- Fe1 Pt8, thin film exposing the (100) face, around 8 Å thick, {110} surface in the parent cubic setting, substitutional Cu on the outermost Pt sites: DFT (r2SCAN) magnetization M 0.50 μ_B/atom
- rhombohedral vanadium diselenide [R3m], 2D form, 2-layer: r2SCAN+rVV10 magnetization M 0.33 μ_B/atom
- tetragonal Co3 Sc1 Ti2(1 0 1) surface [P4/mmm], d_slab = 11.3 Å: vdW-DF2 (remark: doubtful: the cells may be in different spin or electronic states, so their differences needn't come from the stated change) magnetization M 0.04 μ_B/atom
- orthorhombic Al1 Fe2 La1 O6 [Imm2]: HSE03 magnetization M 1.00 μ_B/atom
- orthorhombic C2 Fe1 Gd1 [Amm2]: HISS magnetization M 2.27 μ_B/atom
- tetragonal Ce1 Ge1 Ti1(0 0 1) surface [I4/mmm], d_slab = 7.9 Å: DFT-PBEsol magnetization M 0.37 μ_B/atom
- hexagonal Ag1 Ce1 Pb1 [P6₃mc]: HSE12s magnetization M 0.34 μ_B/atom
- tetragonal Mn1 Rb1 Se2(1 0 0) surface [I-4m2], d_slab = 7.9 Å: hybrid DFT (HSE06) magnetization M 1.00 μ_B/atom